Task: estimate the r²SCAN result for Al2MoO10Se2 (Pnma).
Answer: field gradient Vzz (Al) 1.01 ×10²¹ V/m², field gradient's asymmetry (Al) 0.60, quadrupole coupling size (Al) 3.59 MHz, highest NQR line (Al) 1.01 MHz, field gradient Vzz (Mo) -9.79 ×10²¹ V/m² and field gradient's asymmetry (Mo) 0.70